First-principles data

| Crystal | System | Theory | Remark | Result |
|---|---|---|---|---|
| amorphous indium zinc oxide with an atomic In:Zn ratio of 1:3 | Zn atom (bonded to 5 O; to 4 O without the defect; 3.83 Å from the defect) at an O vacancy holding one H (charge -1; as H on metal; the missing O was bonded to 4 Zn; nearest metals Zn at 1.3 Å, Zn at 1.7 Å, Zn at 1.7 Å, Zn at 2.8 Å and In at 3.3 Å) | r²SCAN | not checked against measurements; a learned potential made the glass; it may ionize in a larger cell; metals trap two of the electrons, and in HSE06 such forms are almost never as stable as charge +1; includes a lasting rearrangement of the glass; without the cell's charged background, about 0.2 eV higher per unit of positive charge; with the core hole its sign may differ | Zn 1s binding energy shift in the initial-state approximation, relative to the Zn mean in the pristine film -0.34 eV; initial-state Zn 1s core-level binding energy shift relative to the same atom in the defect-free structure -0.27 eV |
| low-density amorphous InGaZnO4 (5.53 g/cm³) | Zn atom (bonded to 4 O; 3.70 Å from the defect) at interstitial H (charge +1; as a hydroxyl; nearest metals Zn at 2.4 Å, Ga at 2.6 Å, Ga at 2.6 Å, In at 3.1 Å and Zn at 3.2 Å) | r²SCAN | not checked against measurements; a learned potential made the glass; without the cell's charged background, about 0.2 eV higher per unit of positive charge; with the core hole its sign may differ | Zn 1s binding energy shift in the initial-state approximation, relative to the Zn mean in the pristine film 0.07 eV; initial-state Zn 1s core-level binding energy shift relative to the same atom in the defect-free structure 0.06 eV |
| a-In–Ga–Zn–O with cation ratio In:Ga:Zn = 2:1:1 | Zn atom (neighbours O at 2.01, 2.09, 2.11, 2.16, 2.19 and 2.22 Å; nearest metal In at 2.99 Å), pristine structure from quench run 2 | r²SCAN | not checked against measurements; a learned potential made the glass | Zn 1s binding energy shift in the initial-state approximation, relative to the Zn mean in the pristine film -0.37 eV |
| a-In–Ga–Zn–O with cation ratio In:Ga:Zn = 1:3:2 | Zn atom (bonded to 4 O; 2.85 Å from the defect) at interstitial H (charge -1; as H on metal; nearest metals Zn at 1.6 Å, Ga at 1.8 Å, Zn at 2.8 Å, Zn at 2.9 Å and Ga at 2.9 Å) | r²SCAN | not checked against measurements; a learned potential made the glass; usually not the lowest form at this charge; without the cell's charged background, about 0.2 eV higher per unit of positive charge; with the core hole its sign may differ | Zn 1s binding energy shift in the initial-state approximation, relative to the Zn mean in the pristine film -0.07 eV; initial-state Zn 1s core-level binding energy shift relative to the same atom in the defect-free structure 0.18 eV |